Calculated properties

monoclinic La2Ni2Al3 (space group C2/m) by r2SCAN meta-GGA → theoretical bandgap 0.00 eV
rhombohedral NaNi(NO3)2 (space group R-3) by HSE06 hybrid DFT → theoretical bandgap 0.00 eV
triclinic C16H15N3O2S (space group P-1) by HSE06 hybrid DFT → theoretical bandgap 2.87 eV
tetragonal Fr2HgCl4 (space group I4/mmm) by HSE06 hybrid DFT → theoretical bandgap 2.57 eV